Calculated properties

According to r2SCAN meta-GGA, Sr2AlSiBO7 in P21 has an enthalpy of formation of -3.19 eV/atom. At the r2SCAN meta-GGA level, La5Ni2B2N5 in I4/mmm shows a modulus of rigidity (G) of 73 GPa and a Young's modulus E of 189 GPa.